When an extra Y atom in amorphous Ru70Ta30 (relaxed from the largest voids, mean over sites) is calculated with RPBE on r2SCAN geometries (remark: the same calculation in r2SCAN missed its lab check; a learned potential made the glass; single hops understate the barrier to diffusion), the minimum single-hop barrier is 1.77 eV.
When a single interstitial Na atom in a-Ni55W45 (initially placed in the largest voids and relaxed, averaged over sites) is calculated with RPBE on r2SCAN geometries (remark: the same calculation in r2SCAN missed its lab check; a learned potential made the glass; single hops understate the barrier to diffusion), the minimum single-hop barrier is 1.67 eV.
When a single interstitial Ti atom in a-Ir45Ta55 (initially placed in the largest voids and relaxed, averaged over sites) is calculated with PBEsol on r2SCAN geometries (remark: the same calculation in r2SCAN missed its lab check; a learned potential made the glass; single hops understate the barrier to diffusion), the minimum single-hop barrier is 1.44 eV.
We ran DFT (r2SCAN) on a single interstitial La atom in a-Ru50Zr50 (initially placed in the largest voids and relaxed, averaged over sites) (remark: this method missed its lab check; a learned potential made the glass; single hops understate the barrier to diffusion) and found that its minimum single-hop barrier is 1.34 eV.
We ran PBEsol on r2SCAN geometries on an extra Nb atom in amorphous Ti35Al15N50 (relaxed from the largest voids, mean over sites) (remark: the same calculation in r2SCAN missed its lab check; a learned potential made the glass; single hops understate the barrier to diffusion) and found that its minimum single-hop barrier is 2.30 eV and its saddle-point energy of the lowest-barrier hop relative to bulk Nb is 2.11 eV.
We ran RPBE on r2SCAN geometries on a single interstitial Sn atom in a-WSi2 (initially placed in the largest voids and relaxed, averaged over sites) (remark: the same calculation in r2SCAN missed its lab check; a learned potential made the glass; a lower path may be missing; single hops understate the barrier to diffusion) and found that its minimum single-hop barrier is 0.94 eV and its saddle-point energy of the lowest-barrier hop relative to bulk Sn is 2.16 eV.
When a single interstitial Na atom in a-Mo2C (initially placed in the largest voids and relaxed, averaged over sites) is calculated with DFT (r2SCAN) (remark: this method missed its lab check; a learned potential made the glass; a lower path may be missing; other atoms move most in some hops; single hops understate the barrier to diffusion), the minimum single-hop barrier is 2.11 eV and the saddle-point energy of the lowest-barrier hop relative to bulk Na is 4.88 eV.
We ran PBEsol on r2SCAN geometries on an extra Sb atom in amorphous Ti35Al15N50 (relaxed from the largest voids, mean over sites) (remark: the same calculation in r2SCAN missed its lab check; a learned potential made the glass; other atoms move most in some hops; single hops understate the barrier to diffusion) and found that its minimum single-hop barrier is 2.23 eV and its saddle-point energy of the lowest-barrier hop relative to bulk Sb is 3.74 eV.
When a single interstitial Y atom in a-Ru50Zr50 (initially placed in the largest voids and relaxed, averaged over sites) is calculated with DFT (r2SCAN) (remark: this method missed its lab check; a learned potential made the glass; single hops understate the barrier to diffusion), the minimum single-hop barrier is 1.51 eV.